Computed values

## intermetallic Mg₄Ta₂Pd₃Pt₃ (#51), 2/2 superlattice
r²SCAN results
electronic DOS in a window of about ±0.4 eV centered on the Fermi energy: 0.421 states/eV per atom

## intermetallic AuIn₂ (#194)
HSE12s results
electronic DOS in a window of about ±0.4 eV centered on the Fermi energy: 0.291 states/eV per atom